Relaxed structures from a DFT study of these cases:
- tetrakis(dimethylamido)hafnium adsorbed on a full inhibitor layer of acetic acid (bound by AcOH → C2H3O2* + ½ H2; 5.2 per nm²) on bare cubic TaN(100), distorted
- the reaction [C2H3O2]* + Hf(NMe2)4 → NMe2* + [C2H3O2]Hf(NMe2)3* (Hf(NMe2)4 = tetrakis(dimethylamido)hafnium) at a full inhibitor layer of acetic acid (bound by AcOH → C2H3O2* + ½ H2; 5.2 per nm²) on bare cubic TaN(100), distorted
- the reaction Hf(NMe2)4 → C8H23HfN4* + H* (by C-H scission, on the surface's metal atoms; Hf(NMe2)4 = tetrakis(dimethylamido)hafnium) at a full inhibitor layer of acetic acid (bound by AcOH → C2H3O2* + ½ H2; 5.2 per nm²) on bare cubic TaN(100), distorted
- the reaction Hf(NMe2)4 → Hf(NMe2)3* + NMe2* (Hf(NMe2)4 = tetrakis(dimethylamido)hafnium) at a full inhibitor layer of acetic acid (bound by AcOH → C2H3O2* + ½ H2; 5.2 per nm²) on bare cubic TaN(100), distorted
- tetrakis(dimethylamido)hafnium adsorbed on a full inhibitor layer of acetic acid (bound by AcOH → C2H3O2* + ½ H2; 5.2 per nm²), less one molecule per cell, on bare cubic TaN(100), distorted
- the reaction Hf(NMe2)4 → C8H23HfN4* + H* (by C-H scission, on the surface's metal atoms; Hf(NMe2)4 = tetrakis(dimethylamido)hafnium) at a full inhibitor layer of acetic acid (bound by AcOH → C2H3O2* + ½ H2; 5.2 per nm²), less one molecule per cell, on bare cubic TaN(100), distorted
- the reaction Hf(NMe2)4 → Hf(NMe2)3* + NMe2* (Hf(NMe2)4 = tetrakis(dimethylamido)hafnium) at a full inhibitor layer of acetic acid (bound by AcOH → C2H3O2* + ½ H2; 5.2 per nm²), less one molecule per cell, on bare cubic TaN(100), distorted

They can include metastable forms and reference structures, such as a clean host or a free molecule. Learned potentials proposed many of the starting structures, and made any amorphous part.

A slab (C22H45HfN52O14Ta48), relaxed in r2SCAN+rVV10 with the first 32 atoms held:
182
Lattice="12.4087 0 0 0 12.4087 0 0 0 27.5" pbc="T T F"
N 0 0 6
N 3.102 0 6
N 6.204 0 6
N 9.306 0 6
Ta 1.551 1.551 6
Ta 4.653 1.551 6
Ta 7.755 1.551 6
Ta 10.858 1.551 6
N 0 3.102 6
N 3.102 3.102 6
N 6.204 3.102 6
N 9.306 3.102 6
Ta 1.551 4.653 6
Ta 4.653 4.653 6
Ta 7.755 4.653 6
Ta 10.858 4.653 6
N 0 6.204 6
N 3.102 6.204 6
N 6.204 6.204 6
N 9.306 6.204 6
Ta 1.551 7.755 6
Ta 4.653 7.755 6
Ta 7.755 7.755 6
Ta 10.858 7.755 6
N 0 9.306 6
N 3.102 9.306 6
N 6.204 9.306 6
N 9.306 9.306 6
Ta 1.551 10.858 6
Ta 4.653 10.858 6
Ta 7.755 10.858 6
Ta 10.858 10.858 6
Ta 2.938 0.004 8.147
Ta 9.134 -0.001 8.13
N 4.652 1.371 8.09
N 10.86 1.375 8.086
N 1.548 1.741 8.088
N 7.745 1.722 8.086
Ta 3.282 3.11 8.128
Ta 9.469 3.098 8.13
N 1.549 4.476 8.078
N 7.75 4.471 8.075
N 4.661 4.837 8.068
N 10.855 4.831 8.079
Ta 2.93 6.208 8.134
Ta 9.135 6.203 8.131
N 4.665 7.57 8.065
N 10.855 7.58 8.078
N 1.544 7.936 8.077
N 7.75 7.936 8.073
Ta 3.282 9.295 8.128
Ta 9.469 9.312 8.129
N 1.553 10.671 8.092
N 7.743 10.686 8.083
N 4.647 11.037 8.091
N 10.861 11.035 8.085
Ta 0.13 0.002 8.275
Ta 6.34 -0.001 8.299
Ta 6.056 3.1 8.28
Ta 12.253 3.115 8.28
Ta 0.147 6.205 8.272
Ta 6.36 6.203 8.268
Ta 6.054 9.309 8.275
Ta 12.252 9.296 8.281
Ta 1.493 1.499 10.197
Ta 1.489 10.915 10.196
N 9.361 0.001 10.301
Ta 7.684 1.448 10.308
Ta 4.713 1.647 10.314
Ta 10.921 1.651 10.3
N 3.052 3.108 10.308
N 9.258 3.097 10.293
Ta 4.707 4.57 10.281
Ta 10.917 4.564 10.294
Ta 1.477 4.729 10.291
Ta 7.687 4.745 10.292
N 3.129 6.202 10.3
N 9.347 6.207 10.297
Ta 1.481 7.683 10.291
Ta 7.684 7.667 10.289
Ta 4.704 7.83 10.276
Ta 10.914 7.855 10.297
N 3.051 9.303 10.31
N 9.258 9.313 10.297
Ta 4.712 10.755 10.317
Ta 10.919 10.765 10.299
Ta 7.688 10.956 10.303
N 3.093 12.406 10.372
N 0.121 3.101 10.542
N 6.327 3.098 10.509
N 6.074 6.202 10.49
N 12.282 6.209 10.5
N 0.123 9.313 10.54
N 6.323 9.307 10.503
N 6.057 12.404 10.54
N 12.349 0.003 10.562
O 7.856 1.116 12.411
H 2.197 1.375 12.364
O 4.622 2.031 12.427
O 10.734 2.003 12.413
O 4.63 4.286 12.379
O 10.753 4.259 12.387
O 1.59 5.077 12.395
O 7.78 5.082 12.396
O 1.594 7.336 12.396
O 7.778 7.339 12.389
O 4.629 8.107 12.368
O 10.796 8.167 12.398
O 4.628 10.362 12.431
O 10.783 10.423 12.409
H 2.165 11.099 12.427
O 7.861 11.269 12.399
H 0.452 1.273 12.874
H 0.431 11.251 12.946
C 10.598 3.14 12.96
C 4.633 3.173 12.982
C 1.665 6.206 12.966
C 7.828 6.213 12.967
C 4.649 9.218 12.977
C 10.743 9.289 12.98
C 8.04 12.394 12.956
C 1.49 1.268 13.223
C 1.471 11.263 13.287
H 1.656 2.177 13.81
H 1.626 10.383 13.922
N 1.807 0.079 13.979
H 9.692 12.386 14.221
H 4.974 0.306 14.284
C 8.604 12.383 14.343
C 10.158 3.178 14.391
H 9.067 3.265 14.375
C 1.909 6.202 14.445
C 4.68 3.219 14.479
C 8.005 6.222 14.456
C 4.742 9.148 14.47
C 10.596 9.279 14.472
H 2.993 6.168 14.592
H 9.079 6.203 14.658
H 5.805 9.128 14.728
H 9.528 9.333 14.702
H 5.684 2.927 14.796
H 4.467 4.223 14.837
H 4.29 8.226 14.833
H 8.312 0.864 14.895
H 10.425 2.264 14.914
H 3.981 2.501 14.913
H 10.563 4.055 14.894
H 1.476 5.315 14.905
H 7.554 5.339 14.904
H 1.527 7.112 14.905
H 7.591 7.133 14.885
H 10.99 8.352 14.885
H 4.299 10.025 14.94
H 11.087 10.146 14.915
H 8.318 11.479 14.875
H 5.969 11.488 15.072
C 5.358 12.383 15.251
H 6.033 0.748 15.645
H 0.461 3.179 15.849
H 12.384 1.485 15.914
Hf 2.292 0.044 15.958
H 2.357 9.479 16.061
N 4.284 12.113 16.185
H 0.663 9.06 16.356
C 0.51 2.27 16.467
N 1.876 1.867 16.733
C 1.526 9.612 16.761
H 2.658 3.822 16.891
N 1.228 11.015 16.957
H 5.328 10.623 17.27
H 12.351 2.462 17.391
C 2.625 2.872 17.446
C 4.79 11.571 17.431
H 3.653 2.538 17.6
H 11.63 10.715 17.563
H 1.814 9.12 17.704
C 0.15 11.2 17.902
H 5.493 12.262 17.918
H 12.348 12.262 18.047
H 3.974 11.374 18.134
H 2.183 3.087 18.429
H 0.393 10.772 18.887

A slab (C22H45HfN52O14Ta48), relaxed in r2SCAN+rVV10 with the first 32 atoms held:
182
Lattice="12.4087 0 0 0 12.4087 0 0 0 27.5" pbc="T T F"
N 0 0 6
N 3.102 0 6
N 6.204 0 6
N 9.306 0 6
Ta 1.551 1.551 6
Ta 4.653 1.551 6
Ta 7.755 1.551 6
Ta 10.858 1.551 6
N 0 3.102 6
N 3.102 3.102 6
N 6.204 3.102 6
N 9.306 3.102 6
Ta 1.551 4.653 6
Ta 4.653 4.653 6
Ta 7.755 4.653 6
Ta 10.858 4.653 6
N 0 6.204 6
N 3.102 6.204 6
N 6.204 6.204 6
N 9.306 6.204 6
Ta 1.551 7.755 6
Ta 4.653 7.755 6
Ta 7.755 7.755 6
Ta 10.858 7.755 6
N 0 9.306 6
N 3.102 9.306 6
N 6.204 9.306 6
N 9.306 9.306 6
Ta 1.551 10.858 6
Ta 4.653 10.858 6
Ta 7.755 10.858 6
Ta 10.858 10.858 6
N 1.529 1.753 8.042
Ta 9.132 0.006 8.123
N 4.685 1.36 8.089
N 10.846 1.391 8.07
N 7.736 1.721 8.082
Ta 3.278 3.089 8.142
Ta 9.462 3.109 8.144
N 1.539 4.467 8.082
N 7.73 4.471 8.069
N 4.652 4.831 8.059
N 10.881 4.835 8.077
Ta 2.917 6.2 8.128
Ta 9.153 6.178 8.123
N 4.633 7.587 8.076
N 10.865 7.593 8.075
N 1.557 7.944 8.061
N 7.779 7.928 8.08
Ta 9.484 9.322 8.129
Ta 3.245 9.351 8.119
N 7.757 10.678 8.081
N 4.658 11.048 8.085
N 10.867 11.044 8.062
Ta 0.167 0.002 8.174
Ta 2.936 0.018 8.185
N 1.566 10.734 8.173
Ta 6.04 3.092 8.272
Ta 12.241 3.121 8.291
Ta 0.161 6.22 8.269
Ta 6.353 6.211 8.258
Ta 6.057 9.304 8.261
Ta 12.294 9.337 8.286
Ta 6.355 12.396 8.303
Ta 1.561 1.489 10.173
N 9.381 0.004 10.291
Ta 7.7 1.459 10.301
Ta 4.727 1.633 10.31
Ta 10.918 1.674 10.274
N 3.065 3.125 10.327
N 9.253 3.106 10.308
Ta 4.701 4.581 10.273
Ta 10.912 4.577 10.297
Ta 1.476 4.704 10.295
Ta 7.703 4.754 10.283
N 3.144 6.195 10.294
N 9.362 6.218 10.291
Ta 1.528 7.676 10.297
Ta 7.702 7.67 10.29
Ta 4.748 7.805 10.276
Ta 10.958 7.862 10.282
N 3.097 9.282 10.277
N 9.265 9.299 10.28
Ta 4.73 10.733 10.312
Ta 10.928 10.756 10.287
Ta 7.714 10.967 10.307
N 3.059 12.307 10.406
N 12.399 12.397 10.378
N 0.131 3.092 10.516
N 6.326 3.103 10.483
N 6.099 6.191 10.498
N 12.303 6.204 10.492
N 6.355 9.307 10.488
N 6.072 12.404 10.539
N 0.162 9.34 10.551
Ta 1.544 10.841 10.925
H 2.321 1.474 12.182
H 2.224 10.067 12.316
O 7.883 1.152 12.389
O 10.801 1.994 12.385
O 4.69 2.051 12.421
O 10.812 4.248 12.391
O 4.667 4.305 12.362
O 1.593 5.032 12.389
O 7.802 5.071 12.379
O 1.607 7.289 12.388
O 7.797 7.326 12.392
O 4.622 8.092 12.355
O 10.783 8.141 12.37
O 4.71 10.342 12.406
O 10.657 10.387 12.374
O 7.883 11.307 12.403
H 12.236 12.126 12.82
C 8.071 0.028 12.949
H 0.669 1.795 12.884
C 10.551 9.255 12.93
C 0.794 11.621 12.946
C 10.774 3.122 12.969
C 4.733 3.194 12.969
C 1.652 6.163 12.964
C 7.838 6.196 12.963
C 4.56 9.211 12.954
C 1.678 1.43 13.104
H 0.621 10.728 13.554
N 1.685 0.115 13.665
H 2.172 2.176 13.738
H 4.983 12.202 13.905
H 9.737 0.023 14.195
C 8.65 0.045 14.328
H 8.945 9.158 14.254
C 10.036 9.21 14.334
C 4.217 9.155 14.406
C 10.673 3.121 14.464
C 4.911 3.266 14.454
C 1.833 6.166 14.45
C 7.989 6.177 14.454
H 3.125 9.076 14.459
H 5.987 3.22 14.649
H 9.614 3.055 14.729
H 9.057 6.103 14.677
H 2.907 6.236 14.65
H 4.535 4.214 14.833
H 10.39 8.319 14.847
H 6.013 0.873 14.855
H 8.382 0.958 14.853
H 11.187 2.255 14.883
H 11.074 4.047 14.87
H 1.456 5.244 14.889
H 7.493 5.304 14.874
H 1.352 7.038 14.891
H 7.604 7.094 14.895
H 4.646 8.267 14.867
H 4.516 10.058 14.932
H 10.298 10.111 14.88
H 8.349 11.576 14.893
C 5.362 12.399 14.907
H 4.446 2.417 14.958
H 6.003 11.553 15.203
Hf 2.268 12.355 15.612
H 0.24 9.302 15.693
H 12.217 11.013 15.71
H 2.335 2.994 15.767
N 4.283 0.18 15.854
H 0.708 3.377 16.345
C 0.34 10.233 16.272
N 1.724 10.604 16.471
C 1.625 2.813 16.579
N 1.365 1.402 16.748
H 2.441 8.644 16.817
C 4.795 0.502 17.173
H 5.387 1.432 17.162
H 12.215 10.095 17.225
C 2.443 9.646 17.275
H 3.483 9.955 17.396
H 2.054 3.261 17.49
H 11.873 1.675 17.646
H 5.454 12.117 17.557
C 0.432 1.181 17.833
H 3.978 0.638 17.888
H 0.245 0.115 17.973
H 1.998 9.543 18.276
H 0.814 1.581 18.785

A slab (C14H21N48O14Ta48), relaxed in r2SCAN+rVV10 with the first 32 atoms held:
145
Lattice="12.4087 0 0 0 12.4087 0 0 0 22.5" pbc="T T F"
N 0 0 6
N 3.102 0 6
N 6.204 0 6
N 9.306 0 6
Ta 1.551 1.551 6
Ta 4.653 1.551 6
Ta 7.755 1.551 6
Ta 10.858 1.551 6
N 0 3.102 6
N 3.102 3.102 6
N 6.204 3.102 6
N 9.306 3.102 6
Ta 1.551 4.653 6
Ta 4.653 4.653 6
Ta 7.755 4.653 6
Ta 10.858 4.653 6
N 0 6.204 6
N 3.102 6.204 6
N 6.204 6.204 6
N 9.306 6.204 6
Ta 1.551 7.755 6
Ta 4.653 7.755 6
Ta 7.755 7.755 6
Ta 10.858 7.755 6
N 0 9.306 6
N 3.102 9.306 6
N 6.204 9.306 6
N 9.306 9.306 6
Ta 1.551 10.858 6
Ta 4.653 10.858 6
Ta 7.755 10.858 6
Ta 10.858 10.858 6
Ta 2.948 -0.001 8.139
Ta 9.128 0.003 8.13
N 4.656 1.374 8.09
N 10.858 1.373 8.088
N 1.551 1.731 8.105
N 7.738 1.73 8.078
Ta 3.279 3.112 8.124
Ta 9.467 3.096 8.129
N 1.544 4.471 8.08
N 7.75 4.474 8.077
N 4.659 4.838 8.072
N 10.854 4.829 8.079
Ta 2.929 6.201 8.133
Ta 9.133 6.206 8.131
N 4.655 7.574 8.074
N 10.857 7.578 8.079
N 1.549 7.934 8.08
N 7.749 7.937 8.077
Ta 3.28 9.303 8.123
Ta 9.468 9.308 8.129
N 1.55 10.677 8.105
N 7.743 10.683 8.079
N 4.659 11.039 8.089
N 10.856 11.034 8.09
Ta 0.114 0 8.255
Ta 6.348 0.002 8.292
Ta 6.053 3.106 8.281
Ta 12.249 3.116 8.275
Ta 0.146 6.203 8.269
Ta 6.355 6.206 8.273
Ta 6.054 9.306 8.281
Ta 12.251 9.291 8.275
Ta 1.493 1.49 10.19
Ta 1.492 10.914 10.191
N 9.36 0 10.309
Ta 7.695 1.457 10.3
Ta 4.705 1.635 10.31
Ta 10.931 1.621 10.303
N 3.045 3.1 10.312
N 9.262 3.091 10.294
Ta 10.918 4.548 10.3
Ta 4.699 4.561 10.292
Ta 1.474 4.726 10.293
Ta 7.677 4.749 10.293
N 3.126 6.205 10.296
N 9.34 6.203 10.292
Ta 1.474 7.677 10.293
Ta 7.679 7.664 10.293
Ta 4.705 7.849 10.293
Ta 10.916 7.861 10.301
N 3.047 9.306 10.312
N 9.264 9.322 10.293
Ta 4.702 10.773 10.31
Ta 10.934 10.785 10.304
Ta 7.694 10.958 10.3
N 3.071 12.407 10.412
N 6.064 0.002 10.524
N 0.125 3.085 10.536
N 6.321 3.092 10.504
N 6.059 6.206 10.496
N 12.275 6.203 10.501
N 0.126 9.319 10.538
N 6.323 9.321 10.505
N 12.394 -0.001 10.617
O 7.805 1.131 12.399
O 4.615 1.986 12.406
O 10.785 1.964 12.403
O 4.632 4.241 12.396
O 10.784 4.22 12.393
O 1.598 5.074 12.388
O 7.778 5.079 12.392
O 1.598 7.331 12.388
O 7.779 7.334 12.391
O 4.641 8.168 12.397
O 10.78 8.187 12.394
O 4.619 10.423 12.406
O 10.788 10.443 12.405
O 7.804 11.284 12.4
C 7.873 0.003 12.974
C 4.647 3.117 12.979
C 10.694 3.094 12.97
C 1.687 6.203 12.958
C 7.834 6.207 12.967
C 4.666 9.293 12.979
C 10.691 9.313 12.97
C 10.407 3.104 14.44
C 1.975 6.206 14.429
C 10.396 9.305 14.439
C 8.109 0.004 14.453
C 4.75 3.115 14.474
H 3.061 6.25 14.546
C 8.029 6.207 14.453
C 4.805 9.297 14.471
H 9.307 9.313 14.545
H 9.319 3.125 14.553
H 9.105 6.195 14.645
H 9.191 12.405 14.611
H 5.809 3.016 14.729
H 5.868 9.436 14.693
H 7.701 0.905 14.907
H 10.787 2.202 14.915
H 4.222 2.259 14.891
H 4.378 4.048 14.89
H 10.817 3.998 14.905
H 1.613 5.291 14.894
H 7.59 5.315 14.896
H 1.55 7.09 14.9
H 7.61 7.108 14.895
H 4.482 8.35 14.896
H 10.781 8.399 14.904
H 4.26 10.133 14.905
H 10.796 10.195 14.919
H 7.687 11.521 14.911

A slab (C22H45HfN52O14Ta48), relaxed in r2SCAN+rVV10 with the first 32 atoms held:
182
Lattice="12.4087 0 0 0 12.4087 0 0 0 27.5" pbc="T T F"
N 0 0 6
N 3.102 0 6
N 6.204 0 6
N 9.306 0 6
Ta 1.551 1.551 6
Ta 4.653 1.551 6
Ta 7.755 1.551 6
Ta 10.858 1.551 6
N 0 3.102 6
N 3.102 3.102 6
N 6.204 3.102 6
N 9.306 3.102 6
Ta 1.551 4.653 6
Ta 4.653 4.653 6
Ta 7.755 4.653 6
Ta 10.858 4.653 6
N 0 6.204 6
N 3.102 6.204 6
N 6.204 6.204 6
N 9.306 6.204 6
Ta 1.551 7.755 6
Ta 4.653 7.755 6
Ta 7.755 7.755 6
Ta 10.858 7.755 6
N 0 9.306 6
N 3.102 9.306 6
N 6.204 9.306 6
N 9.306 9.306 6
Ta 1.551 10.858 6
Ta 4.653 10.858 6
Ta 7.755 10.858 6
Ta 10.858 10.858 6
N 11.012 1.456 8.042
Ta 9.238 0.136 8.144
N 4.637 1.37 8.058
N 7.632 1.724 8.055
Ta 3.236 3.127 8.12
N 7.731 4.455 8.059
N 10.855 4.698 8.091
N 4.65 4.871 8.064
Ta 9.149 6.169 8.118
N 4.655 7.582 8.076
N 10.856 7.561 8.083
N 1.539 7.925 8.052
N 7.773 7.927 8.064
Ta 3.282 9.317 8.144
Ta 9.496 9.306 8.121
N 1.562 10.634 8.05
N 7.816 10.772 8.074
N 4.641 11.048 8.07
N 10.851 11.053 8.082
Ta 2.898 12.398 8.125
N 1.577 1.694 8.221
Ta 9.387 2.984 8.159
Ta 5.996 3.119 8.244
Ta 0.156 6.163 8.188
Ta 2.901 6.191 8.162
Ta 6.049 9.327 8.235
Ta 0.204 12.385 8.178
Ta 6.327 0.003 8.297
N 1.58 4.51 8.318
Ta 6.351 6.212 8.271
Ta 12.265 9.305 8.298
Ta 0.007 3.112 8.5
N 3.153 0.047 10.234
Ta 10.735 1.583 10.226
Ta 7.694 1.479 10.295
Ta 4.707 1.633 10.267
N 3.101 3.068 10.297
N 9.204 3.168 10.308
Ta 4.664 4.621 10.263
Ta 10.853 4.693 10.27
Ta 7.704 4.774 10.281
N 3.084 6.155 10.322
N 9.349 6.269 10.311
Ta 1.504 7.675 10.268
Ta 7.696 7.673 10.267
Ta 4.74 7.827 10.277
Ta 10.936 7.879 10.288
N 3.077 9.331 10.318
N 9.264 9.302 10.265
Ta 4.743 10.736 10.282
Ta 10.909 10.747 10.278
Ta 1.508 11.049 10.332
Ta 7.705 10.999 10.29
N 9.334 12.349 10.35
N 12.303 0.08 10.351
N 6.315 3.142 10.436
N 6.357 9.309 10.435
N 6.067 0.01 10.516
N 6.078 6.199 10.498
N 12.396 6.154 10.465
N 0.156 9.364 10.535
Ta 1.522 1.573 10.71
Ta 1.528 4.427 10.757
N 1.162 2.897 12.158
N 1.6 12.197 12.237
O 10.575 1.983 12.31
O 10.772 4.215 12.29
O 1.706 7.559 12.344
O 10.632 10.438 12.348
O 7.734 1.136 12.402
O 4.791 2.042 12.372
O 4.695 4.292 12.359
O 7.741 5.169 12.399
O 7.74 7.419 12.372
O 4.761 8.098 12.39
O 10.72 8.196 12.377
O 4.857 10.344 12.378
O 7.732 11.29 12.398
H 3.711 12.255 12.49
H 11.953 12.266 12.722
C 10.37 3.123 12.82
O 1.766 5.353 12.77
C 4.986 3.177 12.898
C 10.513 9.318 12.927
C 7.68 0.007 12.978
C 7.682 6.303 12.966
C 4.924 9.223 12.955
C 1.978 6.579 13.081
C 2.802 12.229 13.068
H 11.897 6.136 13.19
C 0.503 12.068 13.182
H 0.475 11.058 13.621
H 2.785 0.718 13.687
H 2.838 11.354 13.733
H 6.728 3.555 13.941
H 8.834 4.004 13.888
H 0.657 0.37 13.995
C 9.601 3.261 14.088
H 10.907 0.961 14.241
C 5.714 3.238 14.197
Hf 0.915 3.41 14.228
C 11.722 6.172 14.259
C 10.017 9.347 14.338
H 8.93 9.455 14.272
H 9.15 2.321 14.373
H 10.628 6.172 14.395
C 7.469 6.34 14.45
C 2.564 6.881 14.415
C 5.268 9.247 14.414
H 3.474 6.293 14.544
H 2.772 7.943 14.495
H 6.331 9.499 14.483
C 7.492 12.391 14.465
H 6.394 6.228 14.62
H 12.087 7.144 14.633
H 5.763 2.268 14.678
H 6.441 12.148 14.655
H 7.715 0.944 14.917
H 10.257 3.632 14.879
H 5.274 3.984 14.854
H 7.789 7.295 14.858
H 5.098 8.284 14.885
H 10.251 8.426 14.865
H 4.709 10.033 14.922
H 10.414 10.217 14.861
H 8.103 11.608 14.912
N 12.337 5.071 14.961
H 7.974 5.52 14.956
H 1.849 6.573 15.177
C 11.253 1.028 15.267
H 4.055 1.71 15.4
N 12.317 2.002 15.446
H 2.387 1.153 15.524
N 2.563 3.254 15.471
H 11.591 0.024 15.572
C 3.077 1.938 15.834
H 10.392 1.268 15.91
H 2.425 5.162 16.346
C 2.988 4.239 16.443
H 4.059 4.495 16.371
C 11.994 5.173 16.365
H 10.908 5.075 16.536
H 12.283 6.16 16.765
H 3.179 1.857 16.925
C 0.206 1.959 16.875
H 0.084 4.418 16.968
H 0.492 0.941 17.184
H 1.015 2.628 17.154
H 11.73 2.229 17.472
H 2.834 3.869 17.47

A slab (C22H45HfN52O14Ta48), relaxed in r2SCAN+rVV10 with the first 32 atoms held:
182
Lattice="12.4087 0 0 0 12.4087 0 0 0 27.5" pbc="T T F"
N 0 0 6
N 3.102 0 6
N 6.204 0 6
N 9.306 0 6
Ta 1.551 1.551 6
Ta 4.653 1.551 6
Ta 7.755 1.551 6
Ta 10.858 1.551 6
N 0 3.102 6
N 3.102 3.102 6
N 6.204 3.102 6
N 9.306 3.102 6
Ta 1.551 4.653 6
Ta 4.653 4.653 6
Ta 7.755 4.653 6
Ta 10.858 4.653 6
N 0 6.204 6
N 3.102 6.204 6
N 6.204 6.204 6
N 9.306 6.204 6
Ta 1.551 7.755 6
Ta 4.653 7.755 6
Ta 7.755 7.755 6
Ta 10.858 7.755 6
N 0 9.306 6
N 3.102 9.306 6
N 6.204 9.306 6
N 9.306 9.306 6
Ta 1.551 10.858 6
Ta 4.653 10.858 6
Ta 7.755 10.858 6
Ta 10.858 10.858 6
N 10.984 1.435 8.041
Ta 9.208 0.12 8.135
N 4.658 1.361 8.075
N 7.641 1.735 8.061
Ta 3.285 3.113 8.104
N 7.736 4.471 8.061
N 10.855 4.725 8.107
N 4.649 4.871 8.059
Ta 2.904 6.209 8.122
Ta 9.155 6.179 8.113
N 4.643 7.592 8.084
N 10.872 7.574 8.091
N 1.533 7.935 8.058
N 7.775 7.934 8.074
Ta 3.274 9.333 8.114
Ta 9.491 9.305 8.121
N 1.572 10.66 8.135
N 7.804 10.757 8.073
N 4.671 11.053 8.072
N 10.834 11.057 8.077
Ta 0.209 12.387 8.121
N 1.591 1.696 8.166
Ta 9.397 3.006 8.155
N 1.58 4.494 8.182
Ta 2.912 12.387 8.157
Ta 6.343 0.006 8.31
Ta 6.013 3.12 8.253
Ta 0.139 6.179 8.288
Ta 6.345 6.224 8.268
Ta 6.052 9.322 8.25
Ta 12.274 9.334 8.312
Ta 12.383 3.12 8.432
Ta 10.702 1.577 10.205
N 3.063 0.035 10.314
Ta 7.671 1.48 10.301
Ta 4.686 1.611 10.281
N 3.13 3.105 10.264
N 9.196 3.158 10.293
Ta 4.682 4.602 10.257
Ta 10.846 4.682 10.299
Ta 7.7 4.773 10.283
N 3.124 6.144 10.273
N 9.35 6.252 10.311
Ta 1.526 7.588 10.267
Ta 7.7 7.665 10.28
Ta 4.766 7.836 10.279
Ta 10.932 7.874 10.306
N 3.08 9.277 10.277
N 9.284 9.318 10.267
Ta 4.729 10.752 10.279
Ta 10.962 10.784 10.284
Ta 7.704 10.995 10.304
N 9.335 12.339 10.345
N 12.388 0.057 10.399
N 6.304 3.121 10.45
N 6.056 0.001 10.528
Ta 1.415 1.689 10.466
Ta 1.514 4.557 10.525
N 6.085 6.201 10.507
N 6.362 9.319 10.454
Ta 1.509 10.864 10.51
N 12.326 6.169 10.575
N 0.141 9.264 10.556
N 1.032 2.863 11.911
O 10.491 1.949 12.265
O 10.75 4.17 12.318
O 1.888 7.392 12.333
O 7.714 1.142 12.402
O 4.729 2.017 12.387
O 4.701 4.271 12.352
O 7.77 5.123 12.397
O 7.763 7.376 12.383
O 4.777 8.147 12.393
O 10.7 8.24 12.397
O 4.774 10.397 12.372
O 10.743 10.49 12.367
O 7.741 11.296 12.413
N 1.653 10.97 12.499
O 1.847 5.184 12.63
H 2.137 0.615 12.755
C 10.358 3.063 12.834
C 4.945 3.154 12.908
C 10.56 9.375 12.943
C 7.688 0.017 12.988
C 7.732 6.254 12.972
C 2.131 6.377 13.02
H 0.704 9.155 12.972
C 4.894 9.278 12.953
H 12.115 0.4 13.095
H 11.994 6.126 13.111
H 3.411 11.906 13.236
C 2.325 12.046 13.21
C 1.281 9.939 13.446
H 8.582 3.182 13.899
H 2.173 9.476 13.89
Hf 0.939 3.392 13.954
H 6.6 3.672 14.04
C 11.866 0.505 14.147
C 9.646 3.124 14.14
H 10.768 0.46 14.229
C 5.624 3.223 14.234
C 11.791 6.127 14.177
H 1.954 12.104 14.234
H 10.696 6.19 14.283
H 8.989 9.415 14.312
H 0.695 10.367 14.269
C 2.749 6.545 14.361
C 5.255 9.321 14.407
C 10.083 9.411 14.36
C 7.536 0.012 14.478
H 3.363 1.389 14.535
H 3.544 5.808 14.484
C 7.587 6.275 14.463
H 3.122 7.556 14.475
H 6.306 9.619 14.459
H 12.202 7.061 14.602
N 0.019 1.701 14.733
H 5.75 2.239 14.671
H 9.826 2.222 14.718
H 9.947 4.008 14.695
H 6.517 6.216 14.686
H 12.247 12.03 14.676
H 6.476 12.255 14.697
N 12.326 4.963 14.848
H 7.836 0.964 14.907
H 5.073 3.878 14.907
H 8.075 5.417 14.919
H 7.975 7.204 14.874
H 5.14 8.351 14.882
H 10.402 8.525 14.905
H 4.668 10.082 14.923
H 10.413 10.324 14.853
H 8.103 11.603 14.918
H 1.984 6.337 15.111
N 2.528 3.177 15.29
C 3.133 1.87 15.485
H 4.075 1.954 16.042
H 2.482 1.196 16.063
C 12.255 1.63 16.171
C 11.955 5.041 16.245
H 10.86 5.072 16.379
H 11.212 1.811 16.485
C 2.716 3.955 16.496
H 2.168 4.894 16.468
H 0.119 0.633 16.551
H 0.479 2.353 16.688
H 3.78 4.194 16.672
H 12.345 5.964 16.708
H 12.332 4.201 16.824
H 2.378 3.408 17.394
